DFT results

CoRu3GeSi3 in R3 by r2SCAN → net moment 0.14 μB per atom
HfPtSi₂ in Pmn2₁, neutral antisite Hf on the Pt sublattice, 32-atom supercell, elemental reference states by PBEsol (remark: doubtful: a reported test of magnetic order or of stability may not show what is said of it) → defect formation energy 1.09 eV
HgZn2S2Se in P3m1, Mg substituting for Hg, 1 in 4 by r²SCAN+D3(BJ)-ATM → substitution energy -2.97 eV
Ir₄CoAl₅ in P4/mmm by PET-OMat-S (machine-learned potential) → lowest optical phonon at the zone centre (negative if imaginary) 63.14 cm⁻¹
monoclinic LaTaO4 in P21/c, Pb substituting for Ta, 12.5% Pb by PBEsol (remark: doubtful: the moment doesn't fit the electron count, so bands are partly filled on this k-mesh) → net spin moment of the cell 0.857 μB, largest spin moment on one atom 0.120 μB
TiTe in P4/nmm, sheet, 1 layer by rVV10 → cleavage energy 0.53 J/m²
Sc6AlN7 in C2/m, neutral N vacancy (site 4 of 4), 42-atom cell, from the pure elements by HSE06 (remark: doubtful: it includes the strain energy of another functional's geometry) → defect formation energy 3.20 eV
TiNiCuAl (110) surface in F4̄3m, d_slab = 4.2 Å by r²SCAN+rVV10 (remark: doubtful: it includes the strain energy of another functional's geometry) → surface energy 2.19 J/m²
CaPdMnGe₂ (100) surface in I4̄m2, d_slab = 8.3 Å by HSE06 (remark: doubtful: it includes the strain energy of another functional's geometry) → surface energy 1.17 J/m²
MgZn₂N₂ (112̄0) surface in P3̄m1, d_slab = 9.9 Å by r2SCAN → electron affinity 3.77 eV
ordered Al₀.₅Ga₀.₅P₀.₅Sb₀.₅ in Pm by HSE12 (remark: doubtful: it includes the strain energy of another functional's geometry) → energy of mixing from Ga2PSb and Al2PSb in the Pmn21 structure 1.896 meV/atom
diyttrium carbide (Y₂C) in Fd3̄m, (001) slab, d_slab = 7.7 Å by r²SCAN+SOC → surface energy 0.92 J/m²
Hf₄C₂AsTe in P6̄m2, N at the C position, 1 of 8 replaced by r2SCAN → lattice constant a 3.470 Å, lattice constant c 12.71 Å, mean distance from the doped site to its 6 nearest neighbours 2.336 Å, change in volume per atom -0.466 %
TaNbWRu (110) surface in F4̄3m, d_slab = 9.0 Å by WC (remark: doubtful: it includes the strain energy of another functional's geometry) → surface energy 3.09 J/m²
Nb₆Mo in C2/m by PET-OMAD-S (machine-learned potential) → lowest optical phonon at the zone centre (negative if imaginary) 101.8 cm⁻¹
NaCl-type neptunium monosulfide (001) surface, d_slab = 5.4 Å by PBEsol → surface energy 1.08 J/m²
K₂BaCd₂Te₄ (010) surface in C2/m, d_slab = 4.6 Å by PBEsol → ionization potential 4.56 eV
CsMgZn3As3 in Pmm2 by PBEsol → volume 23.4 Å³ per atom
Zr₃NbCu₂ in P4/mmm by HSE06 (remark: doubtful: it includes the strain energy of another functional's geometry) → energy of formation 0.01 eV per atom
SrIr₂SnSb (100) surface in P4/nmm, d_slab = 4.4 Å by HSE06 → calculated band gap 0.00 eV
ZrFeCo4 in F-43m, Zn substituting for Fe, 1 in 4 by r²SCAN+rVV10 → density of states within about 0.4 eV of the Fermi level 0.907 states/eV per atom, spin polarisation near the Fermi level -55.56 %, net spin moment of the cell 31.36 μB, largest spin moment on one atom 3.102 μB
Sc4Rh2AuCu in R-3m by rev-vdW-DF2 → density of states within about 0.2 eV of the Fermi level 0.618 states/eV per atom
Sc2Ir5P2 in P4/mmm, neutral Ir vacancy (12-fold site), 36-atom cell, from the pure elements by PET-OMat-S (machine-learned potential) → defect formation energy 1.82 eV
Hf2AsP in R-3m, (10-10) surface, 6.4 Å film by r2SCAN → density of states within about 0.2 eV of the Fermi level 0.484 states/eV per atom
Hf₃ZrN₃ (112̄0) surface in R3m, d_slab = 4.8 Å by PBEsol → work function 3.44 eV
cuprite copper(I) oxide (311) surface, d_slab = 5.1 Å by r²SCAN+D4 → electron affinity 4.41 eV [measured: Cu2O (cuprite, Pn-3m): electron affinity = 3.3 eV (approximate)]
Ti₆RuCu₅ in Cm, neutral antisite Ru on the Cu sublattice (site 3 of 3), cell size N_atoms = 36 by HSE06 → density of states within about 0.4 eV of the Fermi level 0.545 states/eV per atom
AlS in C2/m by r²SCAN+D3(BJ) → hole mass (harmonic mean over directions) 1.375 m_e
SrPd2Si2 in I4/mmm, (100) surface, 4.3 Å film by HSEsol (remark: doubtful: it includes the strain energy of another functional's geometry) → surface energy 1.12 J/m²
Zr₃GeO₈ in I4̄2m, As at the Ge position, 1 of 4 replaced by r²SCAN+rVV10 → substitution energy 3.40 eV
Cr in Im-3m by HSEsol → density of states within about 0.4 eV of the Fermi level 0.426 states/eV per atom
Ca₅Bi₂O₂ in P4/mmm by LDA → volume 22.6 Å³ per atom